First-principles data

HCO* on (CH₃)₃CN-precovered Mo(110), 2.9 (CH₃)₃CN nm⁻², 1.75 nm² cell
functional: r2SCAN+rVV10//rev-vdW-DF2
remark: the same calculation in rev-vdW-DF2 missed its lab check on clean surfaces; the clean surface's cell may differ in width
change in adsorption energy relative to the clean surface (positive = weaker binding): 0.43 eV

adsorbed BH₂ on Me-amd-precovered (2.5 nm⁻²) Ir(111), 1.61 nm² cell, Me-amd: N,N'-dimethylacetamidinate
functional: RPBE//rev-vdW-DF2
remark: the same calculation in rev-vdW-DF2 missed its lab check on clean surfaces; the clean surface's cell may differ in width
change in adsorption energy relative to the clean surface (positive = weaker binding): 0.36 eV